Calculated properties

[DFT (PBEsol)] Y₄CNO₂ (I4/mmm): mean atomic volume = 14.3 Å^3/atom
[optB88-vdW] AlIn₄As₃Sb₂ (R3m), (0001) biaxial strain, ε = +1.5%: electronic DOS in a window of about ±0.2 eV centered on the Fermi energy = 0.043 states/eV per atom
[evGW0@r²SCAN] SnBaTeO₆ (P6̄c2): theoretical bandgap energy = 5.37 eV
[RS-DDH] AlGa₂PSb₂ (Imm2): theoretical bandgap energy = 0.74 eV
[HSE06 hybrid DFT] ZnAu₂SiTe₄ (I4̄2m): theoretical bandgap energy = 0.29 eV
[HSE06 hybrid DFT] CoIrRuNb (Pmmm) (remark: without LO-TO splitting): top zone-centre optical mode = 228 cm⁻¹
[DFT (PBEsol)] Zr2Pt2GaAs (I-42d) (remark: doubtful): total (electronic + ionic) dielectric constant = 22.1
[HSE06 hybrid DFT] HgInAlTe4 (I-4): E_f = -0.47 eV atom⁻¹